Simulation summary

Compound  Symmetry  Theory  Electron density of states mass [m_e]  Effective density of conduction states at 300 K [per cm³]  Distance to the next conduction band of its spin [eV]  Distance to the conduction bottom of the other spin [eV]  Hole mass [m_e]  Hole density of states mass [m_e]
LiAgMoCl6  P-31c  r2SCAN+U  1.8  6e+19  0.00  1.34  2.1  3.0